DFT results

YNbO4 (yttrium niobium oxide) in P2/c, #13 by PET-OMAD-S (machine-learned potential) (remark: without LO-TO splitting) => highest phonon wavenumber at q = 0 (without LO–TO splitting) 783 1/cm; vs observed: YNbO4 (M fergusonite (monoclinic), C2/c): highest zone-centre phonon = 832 cm⁻¹ (Raman-active modes only, Raman spectroscopy)
InAl3P3Sb in Pmm2, #25, (001) plane strained biaxially by +1.5% by HSE => unit-cell parameter a 4.125 Å, unit-cell parameter b 4.126 Å, unit cell dimension c 11.32 Å, mass per unit volume 3.537 g/cm3, average distance from each atom to its closest neighbor 2.462 Å, minimum first-shell distance around Sb 2.617 Å
ZrPtGe (zirconium platinum germanide) in P63mc, #186 by r²SCAN => density of electronic states g(E) within roughly 0.2 eV on either side of the Fermi level 0.243 states/eV per atom, energy per atom referenced to the F-43m structure 84.25 meV/atom
V2GaC in P63/mmc, +1.5% biaxial strain in the (0001) plane by HSE => softest optical mode frequency at q = 0 (negative if unstable) 101.9 1/cm
intermetallic AgCoZnGa in F-43m, #216 by GGA-PBEsol => E_f 0.01 eV/atom
Sr2MnHgO2Se2 in Cm, #8 by GGA-PBEsol => hole effective mass m_h* harmonically averaged over directions 3.124 m₀, isotropic shear modulus μ (Hill approximation) 22.33 GPa, Young's modulus (Voigt–Reuss–Hill average) 59.31 GPa, frequency of the highest optical mode at Γ in the computed cell 589.4 1/cm, highest spin moment of any atom 3.582 μ_B, Voigt-Reuss-Hill Poisson ratio ν_VRH 0.328
ordered Sn0.4Ge0.2Si0.4 in R-3m, #166 by PET-MAD-S 1.6 (machine-learned potential) => V/N 26.2 Å³ per atom
MgSc2GeO6 in P-3m1 by rigid-ion Morse (force field) => softest optical mode frequency at q = 0 (negative if unstable) -53.32 1/cm